CaGeCO [P3m1] was studied in GGA-PBE, where its calculated bandgap equals 0.00 eV.
LaYGa2O6 [R32] (at 10 GPa) was studied in GGA-PBE, where its calculated bandgap equals 4.05 eV.
Within GFN1-xTB (tight binding), a nanosheet of Zr3SnS8 is found to have a calculated bandgap of 0.53 eV.
W2Mo2Se3Te5 [P3m1] (under +3.38% shear between [1-100] and [0001]) was studied in HSE06@PBE, where its calculated bandgap equals 0.97 eV.